Simulation summary

With r2SCAN+U, we obtain for LiCuNiF₅ (C2/c, No. 15) a largest local moment of 1.74 Bohr magnetons, a magnetization of 0.00 T and a ferromagnetic stabilization energy relative to the lowest competing magnetic order of -4 meV per magnetic atom. With PBE, we obtain for La₃Ce₄O₁₀Te₂ (I4mm, No. 107) a largest local moment of 0.39 Bohr magnetons, a magnetization of 0.03 T, a magnitude of the spin polarisation P at the Fermi energy of 99 % and a ferromagnetic stabilization energy relative to the lowest competing magnetic order of 0.0 meV per magnetic atom. Calculations on NaAcRe₂O₆ (Pmma, No. 51) with r2SCAN yield a largest local moment of 1.06 Bohr magnetons, a magnetization of 0.00 T and a ferromagnetic stabilization energy relative to the lowest competing magnetic order of -394 meV per magnetic atom. Calculations on Li₅CrCl₈ (Cmmm, No. 65) with r2SCAN+U (remark: the magnetic order is undecided) yield a largest local moment of 2.76 Bohr magnetons, a magnetization of 0.13 T and a ferromagnetic stabilization energy relative to the lowest competing magnetic order of 0.0 meV per magnetic atom. With r2SCAN, we obtain for Li2Mn3Cl2F8 (Cm) a largest local moment of 4.04 Bohr magnetons, a magnetization of 0.00 T and a ferromagnetic stabilization energy relative to the lowest competing magnetic order of -42 meV per magnetic atom. Calculations on GdCoGa5 (P4/mmm) with r2SCAN yield a largest local moment of 7.08 Bohr magnetons, a magnetization of 0.00 T, a magnitude of the spin polarisation P at the Fermi energy of 0.0 % and a ferromagnetic stabilization energy relative to the lowest competing magnetic order of -21 meV per magnetic atom. Calculations on NaMn₂Si₂ (I4/mmm, No. 139) with r2SCAN yield a largest local moment of 3.53 Bohr magnetons, a magnetization of 0.00 T, a magnitude of the spin polarisation P at the Fermi energy of 0.0 % and a ferromagnetic stabilization energy relative to the lowest competing magnetic order of -130 meV per magnetic atom. Calculations on Sc₄Fe₂AlSi₃ (Cm, No. 8) with r2SCAN yield a largest local moment of 2.03 Bohr magnetons, a magnetization of 0.01 T, a magnitude of the spin polarisation P at the Fermi energy of 3 % and a ferromagnetic stabilization energy relative to the lowest competing magnetic order of -30 meV per magnetic atom. Calculations on CoScF₆ (P2₁/c, No. 14) with r2SCAN+U yield a largest local moment of 3.12 Bohr magnetons, a magnetization of 0.00 T and a ferromagnetic stabilization energy relative to the lowest competing magnetic order of -113.8 meV per magnetic atom. Calculations on ZnVO₃ (Cmcm, No. 63) with PBEsol yield a largest local moment of 0.64 Bohr magnetons, a magnetization of 0.00 T and a ferromagnetic stabilization energy relative to the lowest competing magnetic order of -3 meV per magnetic atom. With r2SCAN, we obtain for Mn₃Rh (Pmma, No. 51) a largest local moment of 3.80 Bohr magnetons, a magnetization of 0.00 T, a magnitude of the spin polarisation P at the Fermi energy of 0.0 % and a ferromagnetic stabilization energy relative to the lowest competing magnetic order of -265 meV per magnetic atom. Experiment gives Mn3Rh (phase not stated) an ordered moment of 3.6 μB (for Mn, 77 K, neutron diffraction). Calculations on CrV₂O₆ (P4₂/mnm, No. 136) with r2SCAN yield a largest local moment of 2.24 Bohr magnetons, a magnetization of 0.53 T, a magnitude of the spin polarisation P at the Fermi energy of 100 % and a ferromagnetic stabilization energy relative to the lowest competing magnetic order of 15 meV per magnetic atom.